Calculated properties

compound  case  functional  remark  result
a-HfO2 on a-InGa3Zn2O8  O atom (bonded to 1 Ga at 1.86 Å, 1 Zn at 1.99 Å and 2 In at 2.32 to 2.37 Å; 3.1 Å from the defect's centre; 3.1 Å into the amorphous InGa3Zn2O8 from the interface) at C on O's site with added H (charge +3; 0.7 Å into the amorphous InGa3Zn2O8 from the interface) in a stack  PBEsol ΔSCF on HSE06 geometries  atoms' shifts narrowly missed their lab check; one small model of the interface; includes a wider rearrangement of the stack; atoms move off their sites; a lower structure may be missing  O 1s BE shift (reference: mean peak position inside the amorphous InGa3Zn2O8, defect absent) 0.41 eV; oxygen 1s chemical shift excluding final-state screening, referred to the average photoemission line inside the amorphous InGa3Zn2O8 film without the defect 0.69 eV; final-state contribution to the O 1s core-level shift relative to the mean line inside defect-free amorphous InGa3Zn2O8 -0.28 eV
Al(C2H5)3I* + TiI3* → Al(C2H5)2I* + Ti(C2H5)I3* on Al3Ti(110) (Al termination)  -  RPBE//rev-vdW-DF2  this method puts whole depositions too far uphill  surface reaction energy ΔE, each adsorbate in its own cell -0.03 eV
surface reaction Hacac(ads) → acac(ads) + H(ads) on Ru(10-11)  Hacac: acetylacetone (enol), acac: acetylacetonate  harmonic transition-state theory on RPBE//rev-vdW-DF2  -  lg(k_fwd/s⁻¹) at 200 °C 6.9; lg(k_fwd/s⁻¹) at 300 °C 8.0; lg(k_fwd/s⁻¹) at 400 °C 8.8; base-10 logarithm of the per-site reverse rate constant in s⁻¹ at 300 °C and unit coverages 0.8; log10 of the fraction of gas-phase collisions with the surface that lead to reaction at 300 °C -10.3
hydroxylated α-cristobalite SiO2(101) (single silanols, 4.9 OH/nm²)  band of the skeletal bend at C bonded to two C and Si (mixed with the C-C stretch of CH bonded to two C; antisymmetric Si-O stretch of O bonded to two Si; one mode per cell) at the reacting site after the step O-H* + SiPh(OMe)3 → O-SiPh(OMe)2* + MeOH, slab model with a cell area of 1.6 nm²  r²SCAN+rVV10  such values missed their lab check in r2SCAN+rVV10; the product may have lower forms  harmonic frequency 1147 cm-1
amorphous In-Ga-Zn-O (In:Ga:Zn = 2:1:3)  Zn atom (neighbours O at 1.93, 1.99, 2.14 and 2.36 Å; H at 1.77 Å; nearest metal Zn at 2.88 Å; 1.77 Å from the defect) at an O vacancy holding one H (charge +1; as H on metal; the missing O was bonded to 2 In and 1 Zn; nearest metals Zn at 1.8 Å, In at 2.0 Å, In at 2.3 Å, In at 3.3 Å and Zn at 3.5 Å)  r²SCAN  not checked against measurements; a learned potential made the glass; without the cell's charged background, about 0.2 eV higher per unit of positive charge; with the core hole its sign may differ  initial-state Zn 1s core-level binding energy shift relative to the Zn average in the defect-free film 0.42 eV; ΔE_B(Zn 1s, initial state) with respect to the same site in the defect-free cell 0.51 eV
the aqueous oxidation of the Si-H bond of Si(SiH3)3-H (a cluster model of silicon) by peracetic acid with HF  3 further explicit waters, etchant at 1 mol/L, its parts already together, one-step oxidation  PBE0-D3(BJ)/SMD//B3LYP-D4  this method missed its lab check; the change with temperature is unreliable; B3LYP-D4 and ωB97M-V disagree, so the saddle may be misplaced  log₁₀(k_TST/s⁻¹) per bond (80 °C, [preassociated etchant] = 1 M) -4.4
Co4 cluster on Rh(111)  lowest-lying isomer found, unreacted with the support  r²SCAN+rVV10  this method missed its lab check; the slab's magnetism may be an artefact; the reference is hcp Co, though this method puts fcc lower  formation energy per atom with respect to bulk metal 0.68 eV
monoclinic ZrO2  O-site vacancy (V_O), O site, CN = 3 (Zr), d_avg = 2.09 Å, M = 1 μB (q = +1), 0 μB (q = 0), metastable at q = 0  r²SCAN  the host also self-traps holes; such values missed their lab check  emission linewidth at 0 K for hole capture by the 0 charge state 0.49 eV